product-side complex on the gas-phase ligand-exchange pathway from RhCl(CO)2 + Zn(C2H5)2 to Rh(C2H5)(CO)2 + Zn(C2H5)Cl, total electron spin 0
functional: PW6B95-D3(BJ)//ωB97X-D3(BJ)
remark: not checked against measurements
enthalpy relative to the separated reactants at 298 K: -162.4 kJ/mol